Calculated properties

1. alpha-quartz SiO2, O vacancy defect neighboring a Mg dopant on a Si site, N↑ − N↓ equivalent to 0 μB at q = 0 and 1 μB at q = -1, higher-lying local minimum at q = 0: r2SCAN (remark: it has rearranged away from the named sites; the carrier changes its orbital on the way; one vibration describes it poorly; from an extrapolated curve; such barriers missed their lab check, and real ones can be far lower) classical barrier for electron capture at charge state 0 (configuration-coordinate diagram) 0.02 eV
2. 4H-SiC, Si vacancy defect neighboring a Sc dopant on a Si site, both on k sites of Si, spin moment 2 μB in charge state -1 and 3 μB in charge state -2, metastable in charge state -2: r2SCAN (remark: the same atoms are lower as another defect; the spin is unsure; a lower electronic state was found; the pair isn't bound at some charges; the carrier changes its orbital on the way; one vibration describes it poorly; such barriers missed their lab check, and real ones can be far lower) classical barrier for electron capture at charge state -1 (configuration-coordinate diagram) 0.05 eV
3. monoclinic ZrO2 (P21/c), Pt dopant on a Zr site, N↑ − N↓ equivalent to 1 μB at q = -3 and 0 μB at q = -4, higher-lying local minimum at q = -4: DD-r²SCAN (remark: one charge is never the lowest (negative U); it has rearranged away from the named sites; a lower electronic state was found; such barriers missed their lab check, and real ones can be far lower) classical barrier for electron capture at charge state -3 (configuration-coordinate diagram) 0.07 eV, non-radiative electron-capture barrier by Marcus theory, starting from charge state -3 0.06 eV
4. monoclinic Ga2O3, O vacancy defect neighboring a N dopant on an O site, O sites with 3 Ga ligands, mean bond length 1.91 Å, and 4 Ga ligands, mean bond length 2.01 Å, net spin moment 0 μB when the charge is +1 and 1 μB when it is 0, metastable geometry at charge +1: HSE06 (remark: one charge is never the lowest (negative U); one vibration describes it poorly; the host also self-traps holes; such barriers missed their lab check, and real ones can be far lower) classical hole capture barrier at charge 0 from the configuration coordinate diagram 0.87 eV
5. ZnGaInO4 (P2/m), In vacancy defect neighboring a Ga-on-Zn antisite, cation-ordered structure, In site coordinated by 6 O, average distance 2.19 Å, total magnetic moment 1 μB for q = -1 and 0 μB for q = -2: HISS (remark: such barriers missed their lab check, and real ones can be far lower) classical barrier for electron capture at charge state -1 (configuration-coordinate diagram) 0.11 eV, non-radiative electron-capture barrier by Marcus theory, starting from charge state -1 0.14 eV, hole capture barrier from Marcus theory (initial charge state -2) 0.06 eV
6. wurtzite AlN, As dopant on an Al site, overall spin moment 1 μB when the defect charge is -3, 0 μB when it is -4: r2SCAN (remark: one charge is never the lowest (negative U); an unsure charge correction; one charge would lose its carrier to a band; such barriers missed their lab check, and real ones can be far lower) classical barrier for electron capture at charge state -3 (configuration-coordinate diagram) 0.27 eV, non-radiative electron-capture barrier by Marcus theory, starting from charge state -3 0.27 eV
7. diamond cubic Si (Fd-3m), substitutional Ga dopant neighboring a substitutional B dopant, overall spin moment 1 μB when the defect charge is -1, 0 μB when it is -2: HSE06 (remark: the pair isn't bound at some charges; the carrier changes its orbital on the way; from an extrapolated curve; such barriers missed their lab check, and real ones can be far lower) classical barrier for electron capture at charge state -1 (configuration-coordinate diagram) 0.21 eV, non-radiative electron-capture barrier by Marcus theory, starting from charge state -1 0.44 eV, hole capture barrier from Marcus theory (initial charge state -2) 0.09 eV
8. C (Fd-3m), Al on C's site next to a vacancy of C, net spin 0 μB at charge +1 and 1 μB at charge 0: r2SCAN (remark: the carrier changes its orbital on the way; a real capture probably passes through an excited state; such barriers missed their lab check, and real ones can be far lower) classical hole capture barrier at charge 0 from the configuration coordinate diagram 0.47 eV, hole capture barrier from Marcus theory (initial charge state 0) 0.45 eV
9. zincite (ZnO), H at an interstitial site neighboring a Cu dopant on a Zn site, overall spin moment 1 μB when the defect charge is +1, 0 μB when it is 0: HSE06 (remark: such barriers missed their lab check, and real ones can be far lower) classical barrier for electron capture at charge state +1 (configuration-coordinate diagram) 0.00 eV, non-radiative electron-capture barrier by Marcus theory, starting from charge state +1 0.00 eV, classical hole capture barrier at charge 0 from the configuration coordinate diagram 0.15 eV, hole capture barrier from Marcus theory (initial charge state 0) 0.17 eV
10. bixbyite In2O3 (Ia-3), interstitial N, net spin 1 μB at charge +4 and 0 μB at charge +3, in a metastable form at charge +3: DD-r²SCAN (remark: the same atoms are lower as another defect; the carrier changes its orbital on the way; such barriers missed their lab check, and real ones can be far lower) classical barrier for electron capture at charge state +4 (configuration-coordinate diagram) 0.11 eV, non-radiative electron-capture barrier by Marcus theory, starting from charge state +4 0.12 eV
11. ZrHfO4 (Pc), N dopant on an O site, 2Hf+2Zr-coordinated O site (mean 2.19 Å), net spin polarization 1 μB in the 0 charge state and 0 μB in the -1 charge state, 0 state taken in its metastable configuration: HISS (remark: one charge is never the lowest (negative U); such barriers missed their lab check, and real ones can be far lower) classical barrier for electron capture at charge state 0 (configuration-coordinate diagram) 1.66 eV, non-radiative electron-capture barrier by Marcus theory, starting from charge state 0 1.68 eV
12. HfSiO4 (I41/amd), Ge dopant on a Hf site, overall spin moment 0 μB when the defect charge is 0, 1 μB when it is -1: HSE06 (remark: one charge is never the lowest (negative U); from an extrapolated curve; such barriers missed their lab check, and real ones can be far lower) classical barrier for electron capture at charge state 0 (configuration-coordinate diagram) 0.28 eV
13. corundum (Al2O3), As dopant on an Al site, overall spin moment 0 μB when the defect charge is +2, 1 μB when it is +1: HISS (remark: one charge is never the lowest (negative U); from an extrapolated curve; such barriers missed their lab check, and real ones can be far lower) classical barrier for electron capture at charge state +2 (configuration-coordinate diagram) 0.64 eV
14. wurtzite GaN (P63mc), Zn on Ga's site next to a vacancy of Ga, net spin 0 μB at charge 0 and 1 μB at charge -1, in a metastable form at charge -1: HISS (remark: the same atoms are lower as another defect; from an extrapolated curve; such barriers missed their lab check, and real ones can be far lower) classical hole capture barrier at charge -1 from the configuration coordinate diagram 0.43 eV
15. cassiterite (SnO2), Au dopant on a Sn site, overall spin moment 1 μB when the defect charge is 0, 2 μB when it is -1: HSE06 (remark: the spin is unsure; from an extrapolated curve; such barriers missed their lab check, and real ones can be far lower) classical hole capture barrier at charge -1 from the configuration coordinate diagram 0.76 eV
16. monoclinic HfO2 (P21/c), O vacancy defect neighboring a C dopant on an O site, at O sites with 4 Hf neighbors (average 2.20 Å) and 3 Hf neighbors (average 2.08 Å), spin moment 0 μB in the 0 charge state and 1 μB in the -1 charge state: DD-r²SCAN (remark: such barriers missed their lab check, and real ones can be far lower) classical barrier for electron capture at charge state 0 (configuration-coordinate diagram) 0.08 eV, non-radiative electron-capture barrier by Marcus theory, starting from charge state 0 0.06 eV
17. rutile TiO2, Ir dopant on a Ti site, overall spin moment 3 μB when the defect charge is +2, 2 μB when it is +1: r2SCAN (remark: depends on the cell's size; from an extrapolated curve; such barriers missed their lab check, and real ones can be far lower) classical barrier for electron capture at charge state +2 (configuration-coordinate diagram) 0.29 eV
18. CuAu-I ordered GaInAs2, Au dopant on a Ga site, overall spin moment 0 μB when the defect charge is 0, 1 μB when it is -1: HISS (remark: the spin is unsure; from an extrapolated curve; such barriers missed their lab check, and real ones can be far lower) classical hole capture barrier at charge -1 from the configuration coordinate diagram 0.23 eV
19. zinc-blende CdTe (F-43m), As dopant on a Te site, overall spin moment 1 μB when the defect charge is 0, 0 μB when it is -1: HSE06 (remark: one charge is never the lowest (negative U); such barriers missed their lab check, and real ones can be far lower) classical barrier for electron capture at charge state 0 (configuration-coordinate diagram) 0.65 eV
20. α-quartz GeO2 (P3121), F on O's site, net spin 1 μB at charge 0 and 0 μB at charge -1, in a metastable form at charge 0: HISS (remark: one charge is never the lowest (negative U); it has rearranged away from the named sites; one vibration describes it poorly; from an extrapolated curve; such barriers missed their lab check, and real ones can be far lower) classical hole capture barrier at charge -1 from the configuration coordinate diagram 1.30 eV
21. zinc-blende SiGe (F-43m), Zn dopant on a Si site, alloy with ordered site occupancy, spin-only moment 2 μ_B at charge state 0, 1 μ_B at charge state -1: DD-r²SCAN (remark: the spin is unsure; depends on the cell's size; from an extrapolated curve; such barriers missed their lab check, and real ones can be far lower) classical hole capture barrier at charge -1 from the configuration coordinate diagram 0.24 eV
22. β-Si3N4 (P63/m), vacancy of N next to interstitial H, on the N site with 3 Si neighbours at a mean 1.74 Å, net spin 0 μB at charge 0 and 1 μB at charge -1, in a metastable form at charge 0: HSE06 (remark: one charge is never the lowest (negative U); one vibration describes it poorly; from an extrapolated curve; such barriers missed their lab check, and real ones can be far lower) classical barrier for electron capture at charge state 0 (configuration-coordinate diagram) 0.08 eV
23. tetragonal TiSrO3 (I4/mcm), Pd dopant on a Ti site, overall spin moment 0 μB when the defect charge is 0, 1 μB when it is -1: r2SCAN (remark: depends on the cell's size; may include a distortion of the host itself; such barriers missed their lab check, and real ones can be far lower) classical barrier for electron capture at charge state 0 (configuration-coordinate diagram) 0.07 eV, classical hole capture barrier at charge -1 from the configuration coordinate diagram 0.16 eV
24. zinc-blende GaAs (F-43m), C on As's site next to a vacancy of As, net spin 1 μB at charge +1 and 0 μB at charge 0: DD-r²SCAN (remark: one charge is never the lowest (negative U); one vibration describes it poorly; from an extrapolated curve; such barriers missed their lab check, and real ones can be far lower) classical hole capture barrier at charge 0 from the configuration coordinate diagram 0.16 eV, hole capture barrier from Marcus theory (initial charge state 0) 0.12 eV
25. zinc-blende ZnS (F-43m), P dopant on a S site, overall spin moment 0 μB when the defect charge is +1, 1 μB when it is 0: HISS (remark: a lower electronic state was found; one vibration describes it poorly; from an extrapolated curve; such barriers missed their lab check, and real ones can be far lower) classical barrier for electron capture at charge state +1 (configuration-coordinate diagram) 0.01 eV
26. cubic Y2O3 (Ia-3), N on O's site, net spin 1 μB at charge +2 and 0 μB at charge +1: r2SCAN (remark: one charge is never the lowest (negative U); the spin is unsure; the host also self-traps holes; such barriers missed their lab check, and real ones can be far lower) classical hole capture barrier at charge +1 from the configuration coordinate diagram 0.00 eV, hole capture barrier from Marcus theory (initial charge state +1) 0.00 eV